Calculated properties

Compound	Space group	System	Functional	Remark	Result
CaScCu2Ge2	P-3m1	(11-20) surface, 6.3 Å film	HSE06	-	density of states N(E) averaged over approximately EF ± 0.2 eV 0.466 states/eV per atom
NbNiGe	Pnma	(100) facet, d_slab = 12.5 Å	vdW-DF3-opt1	-	density of states N(E) averaged over approximately EF ± 0.2 eV 0.868 states/eV per atom
Cr2Pt6B	-	(111) slab, thickness: approx. 14 Å, indexing: ordered cell, substitution: W for outermost Cr	HSE06	-	density of states N(E) averaged over approximately EF ± 0.2 eV 0.339 states/eV per atom; spin polarisation near the Fermi level 53.04 %; maximum site-projected spin moment 3.865 μB
Nb2Ir2In	P4/mbm	-	BEEF-vdW	-	density of states N(E) averaged over approximately EF ± 0.2 eV 0.559 states/eV per atom
Nb3WMo2	Cmmm	(100) facet, d_slab = 4.5 Å	HSEsol	-	density of states N(E) averaged over approximately EF ± 0.2 eV 0.840 states/eV per atom
ordered Hf0.25Zr0.75N	P4/mmm	-	HSE06	-	density of states N(E) averaged over approximately EF ± 0.2 eV 0.273 states/eV per atom
Zr3Ru2NiGa3	P-62m	(10-10) facet, d_slab = 6.1 Å	r²SCAN	-	density of states N(E) averaged over approximately EF ± 0.2 eV 0.597 states/eV per atom
Sr6N2OF3	C2/m	(010) facet, d_slab = 11.1 Å	LDA	doubtful: the average over energy may be far from the value at the Fermi level itself, and can even change the other way	density of states N(E) averaged over approximately EF ± 0.2 eV 0.188 states/eV per atom